First-principles data

We ran r2SCAN+U+rVV10 on RbKMnCl4 in P21/m and found that its energy above hull is 47 meV/atom and its density is 2.54 g/cm³.